Computed values

| Formula | Space group | Case | Theory | Magnetic moment per atom [μ_B/atom] |
|---|---|---|---|---|
| trigonal RhCo2Ag | P3m1 | - | LDA | 0.95 |
| monoclinic NiAu | C2/m | -3% biaxial strain in (100), no Poisson relaxation | PBE | 0.22 |